First-principles data

[r2SCAN-L] NbWNi2Ge2 (Pmn21) (remark: doubtful: it includes the strain energy of another functional's geometry): NbNiGe–WNiGe mixing energy (Pnma endmembers as reference) = -11.93 meV per atom
[r2SCAN-L] monoclinic Nb3WNi4Ge4 (Pm) (remark: doubtful: it includes the strain energy of another functional's geometry): NbNiGe–WNiGe mixing energy (Pnma endmembers as reference) = -6.539 meV per atom